Computed values

* Cs6Na3Ir3O2Cl16 (#1), small pair separation: LDA (remark: doubtful: it includes the strain energy of another functional's geometry) pair association energy (negative favors association) -0.487 eV
* beryllium selenide (#164), As_Se defect, on 1 of 18 sublattice sites: rVV10 substitution energy 2.36 eV